First-principles data

SbAsP6 (R3); BLYP+D3(BJ)+SOC; volume 20.9 Å³ per atom
Ta7Mo (Cmmm), -1.6% biaxial strain in the (010) plane; DFT (r2SCAN); volume 17.5 Å³ per atom
ZrHfSe2Te2 (P2/m); optB86b-vdW; volume 27.7 Å³ per atom
Pb2HgS2Se (P1); PET-OMat-S (machine-learned potential); volume 28.3 Å³ per atom